DFT results

SevenNet-l3i5 (machine-learned potential) run on Ba2SbAsO7 (space group Imma) finished: bulk modulus B = 121 GPa
MACE-MPA-0 (machine-learned potential) run on Ag2ZnCd (space group I-4m2) finished: bulk modulus B = 71 GPa